Simulation summary

Task: estimate the r2SCAN on HSE06 geometries result for a nearest-neighbor Fe_{Ga}–H_{i} pair in monoclinic Ga2O3 (Q = 0, S = 2, Ga site, CN 6, avg. d(Ga–O) = 2.00 Å, ~C1).
Answer: net spin on all the Fe atoms 3.66 electrons, net spin on all the Ga atoms 0.02 electrons, net spin on all the H atoms 0.00 electrons and net spin on all the O atoms 0.32 electrons

Q: What does HSE06 give for Fe_{Ti} in rutile O2Ti in No. 136 (charge -1, spin 5/2, about D2h symmetry)?
A: The net spin on all the Fe atoms is 4.29 electrons, the net spin on all the O atoms is 0.62 electrons and the net spin on all the Ti atoms is 0.09 electrons.

Task: estimate the DD-PBE0 on HSE06 geometries result for Fe_{Y} in cubic O3Y2 (defect charge -2, S = 3/2, Y position (6 × O, d_avg = 2.28 Å), ~C1 point symmetry).
Answer: net spin on all the Fe atoms 3.24 electrons, net spin on all the O atoms -0.03 electrons and net spin on all the Y atoms -0.21 electrons

Q: What does DD-PBE0 on HSE06 geometries give for Fe on Ga's site next to P on N's site in wurtzite GaN in P63mc (charge 0, spin 5/2, about C3v symmetry)?
A: The net spin on all the Fe atoms is 3.94 electrons, the net spin on all the Ga atoms is 0.17 electrons, the net spin on all the N atoms is 0.70 electrons and the net spin on all the P atoms is 0.19 electrons.